Simulation summary

DFT-r2SCAN run on B2CTe (P3m1), sheet, 3 layers (remark: doubtful) finished: E_vac − EF = 2.97 eV
PET-OMat-S (machine-learned potential) run on RbLaSi4 (C2221) finished: formation energy per atom = -0.14 eV per atom
DFT-r2SCAN run on cubic Sr₃AsBr₃ (Pm-3m) finished: bulk elastic modulus = 32 GPa
optB86b-vdW run on monoclinic niobium oxide diiodide (C2), 2D slab, N = 2 layers finished: calculated lowest direct bandgap = 0.872 eV
DFT-PBEsol run on HfTa2O6 (P-3m1), (11-20) surface, 3.6 Å film finished: surface energy per unit area = 0.75 J/m2
DFT-r2SCAN run on RuAl₂, (10-10)-oriented film, ~15 Å slab cut parallel to the {211} planes of the cubic parent structure finished: E_vac − EF = 4.33 eV
DFT-PBE run on (100) monoclinic Au₉HgSn₂ surface (C2), 4.4 Å slab finished: average nearest-neighbor distance = 2.734 Å, film thickness (nucleus to nucleus) = 3.030 Å, smallest interatomic separation = 2.726 Å
DFT-r2SCAN run on (110) tetragonal SrZn₂Ag surface (P4/mmm), 12.1 Å slab finished: surface energy per unit area = 0.38 J/m2
DFT-PBEsol run on In2GaPAs2 (P3m1), (11-20) surface, 4.2 Å film finished: calculated lowest direct bandgap = 1.755 eV
LAK run on rhombohedral Ta₄NbC₅ (R-3m), Hf_Ta center (site 2 of 2), 8.33% Hf-doped finished: density of states within about 0.4 eV of the Fermi energy = 0.285 states/eV per atom
DFT-PBE run on (110) orthorhombic TiTaSi₄ surface (F222), 6.3 Å slab finished: average nearest-neighbor distance = 2.458 Å, film thickness (nucleus to nucleus) = 5.642 Å, smallest interatomic separation = 2.388 Å
PBEsol+D3(BJ) run on (100) theta-Al₂Cu surface, 12.1 Å slab finished: calculated bandgap = 0.00 eV [measured: bulk Al2Cu (Al2Cu type, I4/mcm): band gap = 0 eV (a metal, no gap)]
DFT-PBEsol run on (10-11) rhombohedral PtTe surface (R-3m), 10.1 Å slab finished: E_vac − EF = 4.82 eV
WC run on (001) orthorhombic TiTa₂Si₆ surface (C222), 6.6 Å slab finished: density of states within about 0.2 eV of the Fermi energy = 0.969 states/eV per atom
DFT-PBEsol run on trigonal magnesium germanium nitride (P3m1), neutral V_Mg center, pure-element reservoirs, 36-atom supercell finished: defect formation energy = 6.23 eV
DFT-PBE run on trigonal Al₂PAs (P3m1) finished: lattice parameter a = 3.967 Å, c = 6.519 Å, density ρ = 2.988 g/cm³, average nearest-neighbor distance = 2.414 Å, smallest interatomic separation = 2.396 Å